Calculated properties

formula	system	theory	remark	average bond length of 3-fold coordinated O at the surface with the higher vacuum level [Å]	mean Bader charge q_B of oxygen with 3 cation neighbours at the face where the vacuum level is higher [e]	average bond length of 4-fold coordinated O at the surface with the higher vacuum level [Å]	mean Bader charge q_B of oxygen with 4 cation neighbours at the face where the vacuum level is higher [e]
substrate-free Hf0.5Zr0.5O2 film 3 cation layers thick, cut parallel to the (-111) plane of the monoclinic P21/c crystal	Hf and Zr in alternate planes, with 4 × (O replaced by 2 F) on each face per 44 Å² cell	r2SCAN+rVV10	not checked against measurements	2.06	-1.25	2.20	-1.32